Simulation summary

According to RPBE on r2SCAN+rVV10 geometries, bulk tetragonal (P42/nmc) HfO2 (clamped to the polar phase's lattice in its (100) plane, pseudocubic indices, fourfold axis in the plane along the polar phase's long axis) (remark: not checked against measurements) has an energy relative to the polar phase at that lattice of 84 meV per formula unit.

According to RPBE on r2SCAN+rVV10 geometries, bulk tetragonal (P42/nmc) ZrO2 (clamped to the polar phase's lattice in its (100) plane, pseudocubic indices, fourfold axis in the plane along the polar phase's long axis) (remark: not checked against measurements) has an energy relative to the polar phase at that lattice of 43 meV per formula unit.